DFT results

A (110) slab of K2HgO2 (I4/mmm) was studied in learned potential, on a structure that it relaxed and DFT didn't, where its adsorption energy of H2O by a learned potential, on a structure that it relaxed and DFT didn't equals -0.70 eV.
Within learned potential, on a structure that it relaxed and DFT didn't, a (001) slab of CrCo5 (Amm2) is found to have an adsorption energy of H2O by a learned potential, on a structure that it relaxed and DFT didn't of -0.52 eV, an adsorption energy of NH3 by a learned potential, on a structure that it relaxed and DFT didn't of -0.92 eV and an adsorption energy of H2O less that of NH3 by a learned potential, on a structure that it relaxed and DFT didn't of 0.40 eV.